{"compound": "PbClF(001) (P4/nmm)/GaAs(100) (F4̄3m) interface", "method": "r2SCAN+rVV10 with HSE06 band edges", "VBO (PbClF − GaAs) [eV]": -3.52, "CBO (PbClF − GaAs) [eV]": -0.539}
{"compound": "P63/mmc SrAgP(0001) on P63/mmc Li3P(10-10)", "method": "r2SCAN+rVV10 with HSE06 band edges", "VBO (SrAgP − Li₃P) [eV]": 1.51, "CBO (SrAgP − Li₃P) [eV]": 1.16}